Compound	Symmetry	Method	Net moment [μB per atom]
monoclinic ScTi3O6	C2/m	r²SCAN+U	0.10
trigonal FeNi3Sn4	P-3m1	r2SCAN	0.00